DFT results

| Formula | Space group | Case | Functional | Distance between Fe and its nearest Zn neighbour [angstrom] | Fe–Zn stretching force constant for the nearest Zn atom [eV/Å²] | Distance from Fe to each of its 2nd to 3rd closest Zn neighbors [angstrom] | k_stretch(Fe–Zn) for the 2nd–3rd closest Zn atoms to Fe [eV/Å²] |
|---|---|---|---|---|---|---|---|
| wurtzite ZnO | P63mc | Fe interstitial, q = +2, 4 unpaired spins | HSE06 | 2.48 | 5.1 | 2.57 | 4.3 |